Calculated properties

In3GaP2Sb2 in R3m, rhombohedral; GGA-PBEsol; energy of formation -0.13 eV per atom
ScOCl in Pmmn; SevenNet-l3i5+D3(BJ) (machine-learned potential); energy of formation -3.05 eV per atom [experimental value: formation enthalpy -957.3 kJ/mol (298 K)]
Ta2MoMnRu2 in I4mm, tetragonal; r2SCAN meta-GGA; energy of formation -0.10 eV per atom
Pd5AuCu8 in Amm2, orthorhombic; GGA-PBEsol (remark: doubtful: it relaxed to a cell whose proportions differ from the given one's by over 8%); energy of formation -0.09 eV per atom
La2Rh2Au in Cmmm, orthorhombic; GGA-PBEsol; energy of formation -0.69 eV per atom
AgBS2 in R3c, rhombohedral; r2SCAN meta-GGA; energy of formation -0.39 eV per atom
CoPt3 in I4/mmm, tetragonal; BEEF-vdW (remark: doubtful: it includes the strain energy of another functional's geometry); energy of formation -0.03 eV per atom
VRu3Ge2 in P4/mmm, tetragonal; r2SCAN meta-GGA; energy of formation -0.28 eV per atom
In4Al4Se7S in Pm, monoclinic; LAK (remark: doubtful: it includes the strain energy of another functional's geometry); energy of formation -0.76 eV per atom
MgHgS2 in R-3m, rhombohedral; GGA-PBEsol; energy of formation -0.75 eV per atom
Sr3Ca3SnSi2 in P-62c; vdW-DF-C09 (remark: doubtful: it includes the strain energy of another functional's geometry); energy of formation -0.62 eV per atom
SrIrBN in P4/nmm; r2SCAN meta-GGA; energy of formation -0.89 eV per atom